Simulation summary

DFT (PBEsol) predicts that MoNiV2 [P4/mmm] (at 1.5 gigapascals) has a volume of 13 A^3/atom.
MACE-MPA-0 (machine-learned potential) gives Ni7Pd2 [P-31m] a modulus of rigidity (Hill average) of 80.45 GPa, a VRH-averaged elastic modulus E of 212.0 GPa, a C11 of 321.9 GPa, a C12 of 146.0 GPa, a C13 of 115.6 GPa and a C33 of 344.9 GPa.
MS2 gives GePd3 [Fm-3m] a D(E) averaged from about 0.2 eV below to about 0.2 eV above EF of 0.453 states/eV per atom and an avg. Fermi velocity vF of 7.607 10⁵ m/s.
MACE-MPA-0 (machine-learned potential) predicts that CSiZr2 [P63/mmc] (biaxially strained by -0.5% in the (0001) plane) has an E_strain of 0.735 meV per atom and a mean biaxial stress (tension positive) of -1.461 GPa.
r2SCAN meta-GGA gives Br5Cs2In [P4/mmm] an electron band mass of 0.53 m_0.
DFT (PBEsol) gives Hg2Mg2S3Se [Cmm2] a ΔHf of -0.8 eV/atom.
SCAN gives Ta3B4 [Immm] (-1.2% biaxial strain in the (001) plane) a D(E) averaged from about 0.2 eV below to about 0.2 eV above EF of 0.247 states/eV per atom.
WC+SOC gives rock-salt scandium monophosphide a D(E) averaged from about 0.2 eV below to about 0.2 eV above EF of 0.132 states/eV per atom.
DFT (PBEsol) gives AlGaGeLaZn [P4mm] a volume of 20 A^3/atom.
SevenNet-l3i5 (machine-learned potential) gives CeNiMg [P-62m] a lowest optical phonon frequency at Γ (imaginary shown as negative) of 67.37 cm^-1.
DFT-LDA gives Ba8Cu3Pd3Zn2 [P1] a D(E) averaged from about 0.4 eV below to about 0.4 eV above EF of 0.655 states/eV per atom.
r2SCAN meta-GGA gives AgAlMg2Te4 [I-42m] a directionally averaged hole effective mass (harmonic mean) of 0.496 m_0.
r2SCAN meta-GGA gives Hf2VSi2 [P4/mbm] a R at 589 nm of 50.40 %, an index of refraction n for 589 nm light of 3.279, an index of refraction n for 193 nm light of 2.231 and a k at 193 nm of 2.295.
r2SCAN meta-GGA predicts that InPtTi6 [Pm-3] has a volume of 17 A^3/atom.
DFT (PBEsol) gives Co3Fe3Pt2 [Fmmm] (biaxially strained by -0.75% in the (010) plane) a volume of 12 A^3/atom.
DFT (PBEsol) gives PuCoC2 [Amm2] (+1.5% biaxial strain in the (001) plane) a calculated VBM–CBM gap of 0.0 eV.
r²SCAN+D3(BJ) predicts that PtSeTe [P63mc] has a volume of 23 A^3/atom.
optB88-vdW gives AgPt6Sc [P4/mmm] (remark: doubtful: it includes the strain energy of another functional's geometry) a ΔHf of -0.5 eV/atom.
r2SCAN meta-GGA gives As2In5N3 [I4/mmm] a volume of 18 A^3/atom.
DFT (PBEsol) gives CoPtSi2Sr2 [P-4m2] a D(E) averaged from about 0.2 eV below to about 0.2 eV above EF of 0.498 states/eV per atom, a modulus of rigidity (Hill average) of 29.13 GPa, a VRH-averaged elastic modulus E of 68.52 GPa, a C11 of 109.3 GPa, a C12 of 28.40 GPa and a C13 of 21.15 GPa.
DFT (PBEsol) gives Fe2Pt5Zn [I4/mmm] (antiferromagnetic order between adjacent (100) planes) a D(E) averaged from about 0.4 eV below to about 0.4 eV above EF of 0.873 states/eV per atom, a maximum local spin moment of 2.918 Bohr magnetons and an energy relative to the ferromagnetically initialized state of 68.47 meV per Fe atom.
r2SCAN meta-GGA predicts that AlLaO5Ti [C2/c] (biaxially strained by -1.5% in the (001) plane) has a directionally averaged hole effective mass (harmonic mean) of 3.173 m_0, an E_strain of 5.176 meV per atom and a mean biaxial stress (tension positive) of -4.211 GPa.
HSE06 hybrid DFT predicts that Ba3In2As2P2 [Cm] (+1.5% biaxial strain in the (001) plane) has a volume of 33 A^3/atom.
DFT-LDA gives Hg2Zn5S7 [I-4m2] a volume of 20 A^3/atom.
MACE-MPA-0+D3(BJ) (machine-learned potential) predicts that BiPSSr4 [I4mm] has a ΔHf of -1.2 eV/atom.
PET-OMAD-S (machine-learned potential) predicts that In6PSb5 [Pmm2] has a compression modulus of 44 GPa.
In experiments on PbZrO3 (Pm-3m), a = 4.15 Å (cubic, 573 K). r2SCAN meta-GGA gives cubic perovskite lead(II) zirconate an average distance from each atom to its closest neighbor of 2.253 Å, a lattice constant a of 4.161 Å and an average distance from the Zr site to its 6 nearest neighbors of 2.081 Å.
PBEsol+DMFT gives Au2V [P6/mmm] (remark: not the ground state) a calculated VBM–CBM gap of 0.0 eV.
r2SCAN meta-GGA gives CoNiAgAl3 [I4/mmm] a volume of 13 A^3/atom.
WC gives Cs2I6LiV [P-3m1] a D(E) averaged from about 0.2 eV below to about 0.2 eV above EF of 0.642 states/eV per atom, a near-EF spin polarization of 99.99 % and a maximum local spin moment of 2.183 Bohr magnetons.
PBEsol+SOC gives CuMnSi4Y2 [Amm2] (in the La2MnCuSi4 lattice) a D(E) averaged from about 0.2 eV below to about 0.2 eV above EF of 0.673 states/eV per atom, a maximum local spin moment of 1.594 Bohr magnetons and a largest absolute orbital contribution to an atom's magnetic moment of 0.043 Bohr magnetons.
r2SCAN meta-GGA gives NaLiZnTe2 [P3m1] a calculated lowest direct bandgap of 1.414 eV.